Calculated properties

LDA (VWN) gives Sc2CI2 (space group R-3m) (started as C2/m) (remark: doubtful: it includes the strain energy of another functional's geometry) an energy relative to the P-3m1 phase of 0.60 meV per atom.
hybrid DFT (HSE06) predicts that the Pd-Au-Al compound PdAuAl2 (space group P4/mmm) (remark: doubtful: it includes the strain energy of another functional's geometry) has an energy relative to the P-3m1 phase of -106.9 meV per atom.
MACE-MPA-0 (machine-learned potential) predicts that Nb2CSe2 (space group R-3m) (initialized in the C2/m phase) (remark: doubtful: it includes the strain energy of another functional's geometry) has an energy relative to the P-3m1 phase of 1.17 meV per atom.
LAK predicts that the titanium copper boride TiCuB (space group R3m) (remark: doubtful: it includes the strain energy of another functional's geometry) has an energy relative to the P-3m1 phase of 6.74 meV per atom.
hybrid DFT (HSE06) predicts that the nickel oxide NiO2 (space group Fm-3m) (remark: doubtful: it includes the strain energy of another functional's geometry) has an energy relative to the P-3m1 phase of 982.4 meV per atom.
DFT-PBEsol gives the strontium arsenide Sr3As2 (space group R-3c) an energy relative to the P-3m1 phase of 26.79 meV per atom.
HSE06+D3(BJ) gives SbS (space group F-43m) (remark: doubtful: it includes the strain energy of another functional's geometry) an energy relative to the P-3m1 phase of 683.2 meV per atom.
optB88-vdW gives the titanium indium oxide Ti6In2O (space group Fm-3m) (remark: doubtful: it includes the strain energy of another functional's geometry) an energy relative to the P-3m1 phase of 9.45 meV per atom.